DFT results

| crystal | space group | case | theory | result | observed |
|---|---|---|---|---|---|
| rocksalt InN | #225 | -2.4% biaxial strain in the (110) plane | hybrid DFT (HSE06) | computed band gap 1.23 eV | unstrained InN (wurtzite, P63mc): band gap = 0.67 eV (300 K) |
| RhCaSiN | #129 | - | PET-OMAD-S (machine-learned potential) | bulk modulus 120 GPa | - |